Simulation summary

DFT-HSE06 predicts that Ca12Mg5AuIr6O36 (P-1) has a calculated band gap of 0.71 eV. DFT-HSE06 gives orthorhombic BaPdTe₂ (Cmcm) a calculated band gap of 0.28 eV. DFT-HSE06 gives Hf2Hg (I4/mmm) a calculated band gap of 0.00 eV. DFT-r2SCAN predicts that tetragonal InP₃N₆ (I-42d) has a calculated band gap of 3.56 eV. DD-RSH-CAM with spin-orbit coupling gives tetragonal BaWS₄ (I4₁/acd) a calculated band gap of 3.76 eV. DFT-HSE06 predicts that Ag3InF6 (R3) has a calculated band gap of 2.63 eV. DFT-r2SCAN predicts that GdSn23O47F (Amm2) has a calculated band gap of 1.73 eV. DFT-r2SCAN gives triclinic BiW₂Se₂S₂BrCl₂ (P1) a calculated band gap of 1.47 eV. DFT-HSE06 gives monoclinic NaGdCu₈Mg₂Si₄Te₄Se₁₂ (Pm) a calculated band gap of 1.64 eV. B3LYP gives triclinic Sr₁₃LuCu₂₇PdO₂₈ (P1) a calculated band gap of 2.71 eV. DD-r2SCANH with spin-orbit coupling gives monoclinic HgZnGa₃As₃Se₂ (Cm) a calculated band gap of 1.13 eV. DD-RSH-CAM with spin-orbit coupling predicts that Ba3SrAg8Si4S16 (P222) has a calculated band gap of 2.43 eV. DFT-HSE06 gives mikasaite (ferric sulphate) a calculated band gap of 3.79 eV. DFT-HSE06 gives cubic La₃Pd₃Sb₄ (I-43d) a calculated band gap of 0.00 eV. DFT-HSE06 predicts that triclinic Cd₂CoMnSi₂O₁₀ (P-1) has a calculated band gap of 1.90 eV. DFT-r2SCAN gives orthorhombic RhSnF₇ (Pnna) a calculated band gap of 1.92 eV.